First-principles data

formula	space group	system	method	remark	result
CaScAu2	P4/mmm	-	r²SCAN	-	wavelength of the reflectance dip 520 nm; reflectance at the dip 31 %
BaZn3	P63/mmc	-	r²SCAN	-	Bader partial charge averaged over Ba sites 1.23 e; Bader partial charge averaged over Zn sites -0.41 e
VPd6Al	P4/mmm	-	r²SCAN	-	V 3d projected DOS at the Fermi level (states/eV per V atom) 1.13; Pd 4d projected DOS at the Fermi level (states/eV per Pd atom) 0.51; Al 3p projected DOS at the Fermi level (states/eV per Al atom) 0.092
Sc4BiAsTe2	P2/m	-	r²SCAN	-	400–700 nm absorption cross section per volume of a sphere in water in the small-particle limit 12 μm²/μm³; 700–1350 nm absorption cross section per volume of a sphere in water in the small-particle limit 8.5 μm²/μm³
La2Pd3Sb	P63/mmc	Sb-121 Mossbauer data	r²SCAN	-	isomer shift (IS) at the Sb site relative to InSb 1.84 mm/s; electric quadrupole interaction parameter eQV_zz for antimony 2.19 mm/s; Vzz at the Sb nucleus -5.00 ×10²¹ V/m²; EFG asymmetry parameter η at the Sb site 0.00
Hf2TaAl	P4/mmm	-	r²SCAN	-	Hf 5d electron count per atom (filled states) 3.1; mean energy of the filled hafnium 5d states measured from the Fermi level -1.68 eV; Ta 5d electron count per atom (filled states) 4.0; mean energy of the filled tantalum 5d states measured from the Fermi level -1.30 eV; Al 3p electron count per atom (filled states) 2.4; mean energy of the filled aluminum 3p states measured from the Fermi level -2.46 eV
Ag2CdSnSeS3	Cm	-	r²SCAN+rVV10	-	Vzz at the Se nucleus 27.6 ×10²¹ V/m²; EFG asymmetry parameter η at the Se site 0.53
BSeF	P21/m	-	r²SCAN+rVV10	-	electron DOS effective mass 2.3 m_e; CB effective density of states at 300 K 8.6e+19 cm⁻³; gap to the next-higher conduction band 2.31 eV; hole effective mass 0.76 m_e; density-of-states mass md* for holes 2.3 m_e; Nv at 300 K 8.7e+19 cm⁻³
Sn4BiSb	Pmmm	-	r²SCAN+rVV10	-	shear elastic modulus 22.2 GPa; Young's modulus 58.8 GPa; Poisson's ratio σ 0.32; mass density 7.83 g/cm^3; bulk modulus B 55.7 GPa; universal anisotropy index A^U 2.2
Li3Ni4O8	C2/m	-	r²SCAN+U	Some of its fitted couplings may be false, so none of these values can be relied on	magnetic ordering (Curie) temperature 24 K; mean-field transition temperature TMF 36 K; paramagnetic Curie temperature θp -2.4 K; spin wave (SW) bandwidth WSW 28 meV; spin-wave exchange stiffness D 112 meV Å²; A_exch 0.34 pJ/m
C13H10N2O6S	P-1	-	r²SCAN+rVV10 shifted to the HSE06 gap	-	refractive index n (λ → ∞) 1.84; high-frequency dielectric constant ε∞ 3.38; RI at 589 nm 1.91; long-wavelength birefringence 0.231; Δn at 589 nm 0.238; Abbe value 13
La3ZnO	Cmcm	-	r²SCAN+rVV10	-	DOS at the Fermi level 0.66 per eV per atom
ZrCoSi	Pnma	-	r²SCAN	-	DOS at the Fermi level 0.45 per eV per atom
TlIn2AlF6	P-1	-	HSE	-	computed VBM–CBM gap 2.9 eV
Sr2Ag6P5	I4/mmm	-	r²SCAN	-	nearest-neighbour P–P distance 2.23 angstrom; nearest-neighbour Ag–P distance 2.63 angstrom; nearest-neighbour Sr–P distance 3.23 angstrom
NbPt12Al3	P4/mmm	-	r²SCAN	-	ε2^inter(3 eV) 20; ε2^inter(5 eV) 6.4
V3CoNi4	I4/mmm	-	r²SCAN	-	real permittivity ε′ at 633 nm -1.7; imaginary dielectric function ε2(633 nm) 37
CrFe2SnC	C2/m	-	r²SCAN	-	average atomic basin volume of chromium from Bader analysis 10.6 Å3; average atomic basin volume of iron from Bader analysis 11.3 Å3; average atomic basin volume of tin from Bader analysis 20.4 Å3; average atomic basin volume of carbon from Bader analysis 10.1 Å3
SrCaRh2N2	P-4m2	-	r²SCAN	-	average atomic basin volume of strontium from Bader analysis 17.7 Å3; average atomic basin volume of calcium from Bader analysis 12.5 Å3; average atomic basin volume of rhodium from Bader analysis 23.7 Å3; average atomic basin volume of nitrogen from Bader analysis 12.9 Å3
Y2Fe2Rh2IrB4	Fmmm	-	r²SCAN	-	mean atomic volume 13 A^3/atom
Zr6RuIn	R-3	-	r²SCAN	-	C11 162 GPa; C12 55.8 GPa; C13 65.6 GPa; C33 178 GPa; C44 46.8 GPa; C14 8.2 GPa
ZrV2Fe9	R-3m	-	r²SCAN	-	net magnetization 1.16 T; DOS spin polarization at EF -28 %
Ba5Sn2Te2	Cmce	-	r²SCAN+rVV10	-	convex hull distance ΔE_hull 0.0 meV per atom; cohesive energy 3.98 eV per atom; mass density 5.31 g/cm^3; formation energy with SOC -1.419 eV per atom
HfZr2FeRh2Al3	Amm2	-	r²SCAN	-	nearest-neighbour Fe–Al distance 2.49 angstrom; nearest-neighbour Rh–Al distance 2.69 angstrom; nearest-neighbour Hf–Rh distance 2.75 angstrom; nearest-neighbour Zr–Rh distance 2.77 angstrom